formula & space group & system & method & remark & result \\
\hline
InPdNi2 & P4/mmm, No. 123 & using the Ni2AuIn cell parameters & PBEsol & without LO-TO splitting & highest phonon wavenumber at q = 0 (without LO–TO splitting) 225 cm^-1 \\
Ga2Pd3B & Pmm2, No. 25 & - & r²SCAN & - & mean density of states in a window of roughly ±0.2 eV centred on EF 0.316 states/eV per atom; isotropically averaged Drude plasma energy 5.538 eV; product of resistivity and electron mean free path, averaged over directions 12.25 10⁻¹⁶ Ω m² \\
NiPt2CoFe2 & P4mm, No. 99 & - & MACE-MPA-0 (machine-learned potential) & - & lowest optical-branch frequency at the BZ center (negative for an imaginary mode) 68.02 cm^-1 \\
Rh3IrYCa & R3m, No. 160 & +1.2% [0001]/[1-100] shear strain & CHGNet 0.3.0 (machine-learned potential) & - & lowest optical-branch frequency at the BZ center (negative for an imaginary mode) 61.91 cm^-1 \\
Pb2CdSSe2 & Cmc21, No. 36 & - & PET-MAD-S 1.6 (machine-learned potential) & - & bulk modulus B 22 GPa \\
Al3PtLa & I4mm, No. 107 & - & r²SCAN & - & ρλ along the c-axis 16.47 10⁻¹⁶ Ω m² \\
ordered Sn0.5Ge0.25Si0.25 & Fmm2, No. 42 & under biaxial strain of -1.5% in the (100) plane, other dimensions fixed & r2SCAN+D3(BJ) & - & mean density of states in a window of roughly ±0.2 eV centred on EF 0.070 states/eV per atom \\
ZnBeS2 & P-4m2, No. 115 & - & PET-OMat-S+D3(BJ) (machine-learned potential) & - & mixing energy relative to ZnS and BeS in the F-43m structure 33.93 meV/atom \\
NbWAl & Imma & - & HSE12s+SOC & - & mean density of states in a window of roughly ±0.4 eV centred on EF 0.422 states/eV per atom \\
In3GaAs4 & R3m & - & r²SCAN & without LO-TO splitting & highest phonon wavenumber at q = 0 (without LO–TO splitting) 253 cm^-1 \\
SnCu2MgSe4 & P-42m, No. 111 & - & PET-OMat-S (machine-learned potential) & - & polycrystalline shear modulus in the Voigt-Reuss-Hill approximation 20.34 GPa; aggregate Young's modulus Y (VRH) 54.05 GPa; elastic stiffness c11 69.14 GPa; elastic stiffness c12 45.57 GPa; elastic stiffness c13 43.64 GPa; elastic stiffness c33 68.79 GPa \\
ordered Cd0.2Zn0.8Se0.8Te0.2 & R3m, No. 160 & under biaxial strain of +1.6% in the (11-20) plane, other dimensions fixed & SevenNet-l3i5 (machine-learned potential) & - & lowest optical-branch frequency at the BZ center (negative for an imaginary mode) 26.95 cm^-1 \\
In2La & Fd-3m, No. 227 & - & PBEsol & - & intrinsic resistivity at 300 K 77 μΩ-cm \\
CuGePSe & R3m, No. 160 & - & RPA@r2SCAN & - & formation energy from the elements -0.2 eV atom⁻¹ \\
PdRhTi4 & P4/mmm, No. 123 & - & HSE06 & doubtful: it includes the strain energy of another functional's geometry & formation energy from the elements -0.6 eV atom⁻¹ \\
Rb2TlAsO4 & Imm2 & - & r2SCAN+D3(BJ)-ATM & - & formation energy from the elements -1.7 eV atom⁻¹ \\